DFT results

- cubic Mg2RhPd (Fm-3m, no. 225): r2SCAN colour CIELAB (L*) 81, colour CIELAB (a*) 0.00, colour CIELAB (b*) 5, colour CIELAB (C*) 5
- Ca2IrPtN (P4/mmm): r2SCAN colour CIELAB (L*) 81, colour CIELAB (a*) -1, colour CIELAB (b*) 3, colour CIELAB (C*) 3
- rhombohedral Li6Ir2Ga (R-3m, no. 166): r2SCAN colour CIELAB (L*) 82, colour CIELAB (a*) -1, colour CIELAB (b*) 2, colour CIELAB (C*) 3
- hexagonal Sr4Zn3Si5 (P-6m2, no. 187): r2SCAN colour CIELAB (L*) 70, colour CIELAB (a*) 3, colour CIELAB (b*) 3, colour CIELAB (C*) 4
- tetragonal Sc3AuAl2 (P4/mmm, no. 123): r2SCAN colour CIELAB (L*) 79, colour CIELAB (a*) 0.00, colour CIELAB (b*) 6, colour CIELAB (C*) 6
- rhombohedral Ca8LaPd6 (R-3, no. 148): r2SCAN colour CIELAB (L*) 77, colour CIELAB (a*) 1, colour CIELAB (b*) 13, colour CIELAB (C*) 13
- tetragonal YScNiRu (P4mm, no. 99): r2SCAN colour CIELAB (L*) 73, colour CIELAB (a*) 4, colour CIELAB (b*) 4, colour CIELAB (C*) 6
- SrLaIn6 (P4/mmm): r2SCAN colour CIELAB (L*) 91, colour CIELAB (a*) -2, colour CIELAB (b*) 4, colour CIELAB (C*) 5
- orthorhombic SmNiGe2 (Cmcm, no. 63): r2SCAN colour CIELAB (L*) 74, colour CIELAB (a*) 2, colour CIELAB (b*) 0.00, colour CIELAB (C*) 2
- hexagonal Sc2Pd3Ag3 (P63/mmc, no. 194): r2SCAN colour CIELAB (L*) 81, colour CIELAB (a*) -2, colour CIELAB (b*) 3, colour CIELAB (C*) 3
- La2HfIr4Ge3 (P-4m2): r2SCAN colour CIELAB (L*) 71, colour CIELAB (a*) 2, colour CIELAB (b*) -3, colour CIELAB (C*) 4
- In4SnBi (Pmmn): r2SCAN colour CIELAB (L*) 93, colour CIELAB (a*) 1, colour CIELAB (b*) 0.00, colour CIELAB (C*) 1